K3Bi2 (space group C2/c) by PBEsol -> mean distance from the K site to its 10 nearest neighbours 3.812 Å